vdW-DF-C09 run on B₂NP (space group P-6m2) finished: arithmetic mean of the Voigt and Reuss shear moduli = 54.36 GPa, polycrystalline Young's modulus (Hill) = 139.3 GPa, c11 = 451.8 GPa, c12 = 236.2 GPa, c13 = 0.29 GPa, c33 = 61.20 GPa
SevenNet-0+D3(BJ) (machine-learned potential) run on SnSiN₂O (space group Cc) finished: arithmetic mean of the Voigt and Reuss shear moduli = 43.51 GPa, polycrystalline Young's modulus (Hill) = 107.2 GPa, Voigt-Reuss-Hill Poisson ratio ν_VRH = 0.232, polycrystalline longitudinal elastic wave velocity vl = 5.452 km s⁻¹, vt (polycrystal) = 3.222 km s⁻¹, θD from elastic constants = 429.8 K